1. wurtzite GaN (P63mc), H-Li pair (H_i–Li_Ga), charge +1, spin 1, about Cs symmetry, nucleus: N with 3 Ga at 1.95 to 1.99 Å and 1 Li at 2.05 Å, with the most spin, mean of 2 alike: r2SCAN on HSE06 geometries ¹⁴N nuclear quadrupole coupling constant 2.65 MHz, Voronoi spin population of the atom 0.578 electrons
2. sinoite (Si2N2O), P-F pair (P_Si–F_O), charge +1, spin 1/2, about C1 symmetry, nucleus: N with 1 P at 1.65 Å and 2 Si at 1.77 to 1.78 Å, 1.65 Å from the atom with the most spin: r2SCAN on HSE06 geometries ¹⁴N nuclear quadrupole coupling constant -2.66 MHz, Voronoi spin population of the atom 0.134 electrons
3. wurtzite AlN, Y-B pair (Y_Al–B_Al), charge -1, spin 1/2, about Cs symmetry, nucleus: N with 1 B at 1.59 Å and 3 Al at 1.91 to 1.92 Å, 1.59 Å from the atom with the most spin, mean of 2 alike: r2SCAN on HSE06 geometries ¹⁴N nuclear quadrupole coupling constant 1.46 MHz, Voronoi spin population of the atom 0.043 electrons
4. polar orthorhombic HfO2 (Pca21), N-N pair (N_O–N_O), charge +1, spin 1/2, on the O site with 3 Hf at a mean 2.10 Å and the O site with 3 Hf at a mean 2.10 Å, about C1 symmetry, nucleus: N with 1 N at 1.37 Å and 4 Hf at 2.17 to 2.90 Å, part of the defect, 1.37 Å from the atom with the most spin: r2SCAN on HSE06 geometries (remark: the electron may be partly the host's own; the sign means little, as η is near 1) ¹⁴N nuclear quadrupole coupling constant -3.51 MHz
5. beta-Ga2O3 (C2/m), N on O's site next to interstitial Ga, charge +1, spin 1/2, on the O site with 3 Ga at a mean 1.87 Å, about Cs symmetry, nucleus: N with 4 Ga at 1.87 to 1.98 Å, part of the defect, 1.96 Å from the atom with the most spin: r2SCAN on HSE06 geometries (remark: this charge is never the stable one) ¹⁴N nuclear quadrupole coupling constant -1.26 MHz, Voronoi spin population of the atom -0.002 electrons
6. alpha-quartz GeO2 (P3121), Y-N pair (Y_Ge–N_O), charge +1, spin 1/2, about C1 symmetry, nucleus: N with 1 O at 1.33 Å, 1 Ge at 1.89 Å and 1 Y at 2.37 Å, part of the defect and with the most spin: HSE06 (remark: a lower, rearranged state exists; the sign means little, as η is near 1) ¹⁴N nuclear quadrupole coupling constant -4.47 MHz, EFG asymmetry parameter η 0.97
7. c-BN, vacancy-O pair (Va_B–O_N), charge +1, spin 3/2, about C3v symmetry, nucleus: N with 4 B at 1.57 Å, 2.41 Å from the atom with the most spin, mean of 3 alike: r2SCAN on HSE06 geometries (remark: a state with opposed spins is lower; not HSE06's ground state) ¹⁴N nuclear quadrupole coupling constant 0.40 MHz, Voronoi spin population of the atom 0.061 electrons
8. hexagonal La2O3 (P-3m1), N on O's site next to Zr on La's site, charge +1, spin 1/2, on the O site with 6 La at a mean 2.73 Å, about C1 symmetry, nucleus: N with 1 Zr at 2.34 Å, 5 La at 2.64 to 3.26 Å and 1 O at 2.65 Å, part of the defect and with the most spin: r2SCAN on HSE06 geometries (remark: this charge is never the stable one) ¹⁴N nuclear quadrupole coupling constant 5.53 MHz, Voronoi spin population of the atom 0.838 electrons
9. ordered Hf0.5Zr0.5O2 (Pc), N-N pair (N_O–N_O), polar orthorhombic phase, Hf and Zr in alternate (001) planes, charge +3, spin 1/2, on the O site with 2 Hf and 1 Zr at a mean 2.11 Å and the O site with 2 Hf and 2 Zr at a mean 2.19 Å, about C1 symmetry, nucleus: N with 1 N at 1.17 Å, 1 Hf at 2.21 Å and 1 Zr at 2.26 Å, part of the defect, 1.17 Å from the atom with the most spin: r2SCAN on HSE06 geometries ¹⁴N nuclear quadrupole coupling constant 4.47 MHz, Voronoi spin population of the atom 0.303 electrons
10. beta-Si3N4 (P63/m), Rh-for-Si substitution (Rh_Si), charge -2, spin 3/2, about Cs symmetry, nucleus: N with 3 Si at 1.70 to 1.75 Å, 4.53 Å from the atom with the most spin, mean of 2 alike: r2SCAN on HSE06 geometries ¹⁴N nuclear quadrupole coupling constant -1.98 MHz, Voronoi spin population of the atom 0.008 electrons